First-principles data

Formula	Symmetry	Case	Method	Density of states within about 0.4 eV of the Fermi energy [states/eV per atom]	Spin polarization near the Fermi level [%]	Total magnetic moment per cell [Bohr magnetons]	Largest on-site spin moment [Bohr magnetons]
PdPt6Fe	P4/mmm, No. 123	neutral Pd_Fe center, cell size N_atoms = 32	BEEF-vdW	1.163	-9.41	16.02	3.238